α-cristobalite SiO2(101) with 4.9 single silanols per nm², etch step (*NH)(*O)2SiF + HCl(g) → (*NH)(*O)SiClF + *OH (HCl breaking the Si-O back bond; NH in place of one of the site's O neighbours), 1.63 nm² cell
functional: transition-state theory on HSE06-D3(BJ)//r²SCAN+rVV10
remark: r2SCAN+rVV10 missed its lab check on barriers
log10 of the elementary-step rate per free surface site in s⁻¹ from the gas at p = 1 Torr and T = 25 °C: -19.4
log10 of the elementary-step rate per free surface site in s⁻¹ from the gas at p = 1 Torr and T = 250 °C: -10.1
log10 of the elementary-step rate per free surface site in s⁻¹ from the gas at p = 1 Torr and T = 600 °C: -5.0
log base 10 of the per-second reaction rate constant of the adsorbed species at 25 °C: -14.9
log base 10 of the per-second reaction rate constant of the adsorbed species at 250 °C: -3.3
log base 10 of the per-second reaction rate constant of the adsorbed species at 600 °C: 2.8

bare Si(111)-(2×2) surface with adatoms, reaction H2S(g) → SH* + H* (dissociative adsorption; SH goes to the Si adatom and H to the Si rest atom) at an adatom and the nearest rest atom (bare Si and bare Si), 1.54 nm² cell
functional: transition-state theory on HSE06-D3(BJ)//r²SCAN+rVV10
remark: r2SCAN+rVV10 missed its lab check on barriers
common logarithm of the barrier-crossing frequency per free site, in s⁻¹, from the gas at 1 Torr and 600 °C: 4.5
common logarithm of the barrier-crossing frequency per free site, in s⁻¹, from the gas at 1 Torr and 800 °C: 4.1
common logarithm of the barrier-crossing frequency per free site, in s⁻¹, from the gas at 1 Torr and 1000 °C: 3.9